{"formula": "Zr2Fe3Ni", "sg": "P63/mmc", "xc": "PBE", "largest single-site spin moment (m_max) [μB]": 1.680}
{"formula": "PtNi₃Ge₄", "sg": "Pm, #6", "case": "under biaxial strain of +4.5% in the (001) plane, other dimensions fixed", "xc": "PET-OMat-S (machine-learned potential)", "strain energy [meV per atom]": 50.34, "half-trace of the in-plane stress tensor (compression negative) [GPa]": 11.02}